crystal  symmetry  theory  remark  magnetic moment [μB/atom]
TaI4Br  P4/n  r2SCAN+D4  -  0.00
VCr$_{2}$C$_{2}$  Cmcm  r2SCAN  -  0.00
CuMn$_{2}$F$_{6}$  P2$_{1}$/c  r2SCAN+U  the magnetic order is undecided  1.00
α-aluminum oxide  R$\bar{3}$c  r2SCAN+rVV10  -  0.00